First-principles data

Crystal	System	Functional	Remark	Result
clean Ge(100)-p(2×2) with buckled dimers	Cl atom (bonded to Al, and to Ge of the surface) of intact adsorbed AlMe2Cl, areal coverage of 0.78 per square nanometer	r2SCAN ΔSCF on r2SCAN+rVV10 geometries	not checked against measurements; at best metastable, as a reacted form is lower	core-level Cl 2p3/2 binding-energy shift relative to Cl bonded to Al in gaseous AlMe2Cl -1.52 eV; initial-state part of the Cl 2p3/2 shift (relative to Cl bonded to Al in gaseous AlMe2Cl) 1.01 eV; final-state (screening) part of the Cl 2p3/2 shift (relative to Cl bonded to Al in gaseous AlMe2Cl) -2.53 eV
clean Ir(111) surface	Cl atom (in Cl4Mo; bonded to Mo) of the adsorbed product of the step MoCl5 → MoCl4* + Cl*, areal coverage of 0.98 per square nanometer	r2SCAN ΔSCF on r2SCAN+rVV10 geometries	not checked against measurements; the product may have lower forms	Cl 2p3/2 binding energy shift relative to Cl bonded to H in gas-phase HCl (work function of the adsorbate-free surface added) -4.04 eV; Cl 2p3/2 BE shift, initial-state part (adsorbate-free surface WF added, reference: Cl bonded to H in gas-phase HCl) -0.13 eV; electronic relaxation part of the work-function-corrected chlorine 2p3/2 XPS shift vs. Cl attached to H in HCl vapour (Φ of the adsorbate-free surface added) -3.91 eV